| Crystal | System | Theory | Remark | Optical relative permittivity parallel to a | ε<sub>∞</sub> along b | c-axis electronic dielectric constant |
|---|---|---|---|---|---|---|
| oxygen-deficient Al-doped rutile TiO<sub>2</sub> (2 Ti-site Al and 1 O vacancy in 8 f.u.) | (101) epilayer commensurately strained on IrO<sub>2</sub>, most stable atomic arrangement identified, sp. gr. P1, crystallographic axes of ideal rutile | PBEsol on r2SCAN+rVV10 geometries | this method missed its lab check | 5.65 | 5.52 | 6.52 |